Si vacancy near the interface of coherently strained Ge on Si(001), site with 4 bonded Si neighbours, 4.8 Å into Si from interface 1 | hybrid DFT (HSE06) (remark: one site in one model; this method missed its lab check) | A$_{iso}$(29Si) of the atom with the highest spin population, q = -1: -367.1 MHz